{"formula": "clean β-Si3N4(0001) slab", "case": "surface Si atom (bonded to 3 N, and to O of the adsorbate; 0.2 Å below the adsorbate-free surface's top heavy atom) beside reacted O3 (split into O (on Si) and O2 (on N and Si)), coverage 0.67 per nm²", "xc": "HSE06 ΔSCF on r2SCAN+rVV10 geometries", "remark": "its lab check passed, but had no case like this; the surface is metastable, as it has a lower form; other products may be lower", "Si 2p3/2 core ionization energy (relative to the vacuum level of the surface with no adsorbate, calibrated using one experimental peak) [eV]": 106.47, "silicon 2p3/2 core-electron binding energy shift (ΔCEBE) from the same level in the substrate [eV]": -0.34}
{"formula": "Mo(110), with half a layer of O in threefold hollows (2×1)", "case": "reaction SiMe3(NMe2) → SiMe3* + NMe2* (SiMe3(NMe2) = (dimethylamino)trimethylsilane), 1.12 nm² cell", "xc": "r2SCAN+rVV10", "remark": "not checked against measurements", "ΔE_r for forming the adsorbed products from the non-interacting reactants [eV]": -1.70}
{"formula": "reaction RuF5(gas) + 9/2 SiHCl3(gas) ⟶ RuSi(solid) + 9/4 SiCl4(gas) + 5/4 SiF4(gas) + 9/2 HCl(gas)", "xc": "CCSD(T) with measured sublimation enthalpies and rev-vdW-DF2's formation energy of the solid", "change in enthalpy on reaction, ΔH, at 298 K [eV]": -10.77}
{"formula": "tetragonal GeO2", "case": "hydrogen–vacancy complex (H_i–V_Ge), charge -3, atom: O with 1 H at 0.99 Å and 2 Ge at 1.88 to 1.89 Å, 1.0 Å from the defect", "xc": "HSE06 ΔSCF on r2SCAN geometries", "remark": "such values missed their lab check", "O 1s BE shift vs. pristine crystal [eV]": -0.13}
{"formula": "zinc-blende InSb", "case": "hydrogen at an interstitial site (H_i)", "xc": "HSE06", "shortest H–Sb bond length, q = +1 [Å]": 1.75}
{"formula": "pristine (0001) facet of α-phase Al2O3", "case": "Si atom (bonded to H and 3 N) of intact adsorbed SiH(NMe2)3, coverage 0.73 per nm²", "xc": "HSE06 ΔSCF on r2SCAN+rVV10 geometries", "remark": "its lab check passed, but had no case like this", "Si 2p3/2 core ionization energy (relative to the vacuum level of the surface with no adsorbate, calibrated using one experimental peak) [eV]": 108.07}
{"formula": "the gas-phase ion-pair formation e⁻ + WCpH2 → WH2⁺ (rearranged) + Cp⁻ + e⁻", "xc": "ωB97M-V//ωB97X-D3(BJ)", "remark": "not checked against measurements; a ground state's spin is unsure", "thermochemical threshold at 0 K [eV]": 10.86}
{"formula": "amorphous In-Zn-O with In:Zn = 1:1", "case": "In atom (neighbours O at 2.12, 2.12, 2.21 and 2.24 Å; nearest metal In at 3.13 Å; 2.05 Å from the defect) at an O vacancy (charge +1; the missing O was bonded to 3 In; nearest metals In at 1.9 Å, In at 2.1 Å, In at 2.7 Å, Zn at 3.0 Å and Zn at 3.3 Å)", "xc": "HSE06 on r2SCAN geometries", "remark": "a learned potential made the glass; this form is never the stable one in HSE06", "s-projected atomic spin population (PAW sphere) [electrons]": 0.050, "atomic p spin population (PAW sphere) [electrons]": 0.053, "local d spin magnetization in the PAW sphere [electrons]": 0.010}
{"formula": "perovskite SrTiO3 with 1 Hf for Ti in 4 formula units", "case": "stress-free, space group P1, pseudocubic axes a ≤ b ≤ c", "xc": "LDA", "remark": "the same calculation in PBEsol on the r2SCAN+rVV10 structure missed its lab check; its symmetry isn't settled", "a-axis high-frequency permittivity ε_∞": 5.71, "b-axis optical permittivity": 5.70, "ε_∞ along c": 5.58}
{"formula": "monoclinic HfO2", "sg": "P21/c", "case": "C on O's site, charge +3, spin 1/2, on the O site with 3 Hf at a mean 2.08 Å, about C1 symmetry, nucleus: C with 2 O at 1.38 to 1.40 Å and 3 Hf at 2.31 to 2.63 Å, part of the defect and with the most spin", "xc": "r2SCAN on HSE06 geometries", "remark": "in a test radical the isotropic part was over 25% off the all-electron value", "isotropic ¹³C hyperfine coupling constant [MHz]": 141, "¹³C anisotropic hyperfine parameter b (A∥ = a + 2b) [MHz]": 62.2}
{"formula": "β-Ga2O3 (C2/m) with Cl on 1.67% of the O sites (9.5×10²⁰ cm⁻³)", "case": "periodic array of neutral dopants, site beside 3 Ga (1 of them tetrahedral), at the undoped r2SCAN lattice, no spin-orbit coupling", "xc": "TASK on r2SCAN geometries", "remark": "not checked against measurements", "shift of the valence band maximum on doping, referenced to the host atomic cores [eV]": -0.003, "unfolded weight at the valence band edge E_v [%]": 96, "Cl character of the VBM [%]": 1.4, "doping-induced conduction band edge shift (aligned at the host cores) [eV]": -0.033, "conduction-band-edge spectral weight after doping [%]": 98, "CBM weight on Cl [%]": 0.7}
{"formula": "ferroelectric LiNbO3", "sg": "R3c", "case": "interstitial Ni", "xc": "r2SCAN with HSE06 band edges", "remark": "a lower state may be missing; less sure for a partly filled d or f shell; the host's gap is unsure", "trap level E_t − E_v (+2/+4) [eV]": 1.94, "trap depth E_c − E_t (+2/+4) [eV]": 3.09}